| Crystal | Symmetry | System | Method | Result |
|---|---|---|---|---|
| Sr7H12Cl2 | P-6 | - | DFT-r2SCAN | electronic permittivity 3.62; ionic permittivity 5.51; refractive index 1.90; birefringence 0.023; reflectance below the gap 0.097; electronic polarisability 37.6 Å³ per formula unit |
| β-MgCl₂ | - | at 300 K | r2SCAN+rVV10 | frequency below which heat is carried in 100 nm grains (50%) 99 cm-1; frequency below which heat is carried in 100 nm grains (90%) 187 cm-1 |